When the Ag_i defect in tetragonal Hg2P4SiSn (I-4) is calculated with DFT-r2SCAN, the volume occupied by a single inserted Ag atom is 34.1 Å3 and the change in total magnetization of the cell upon insertion of one Ag atom is 0.00 Bohr magnetons.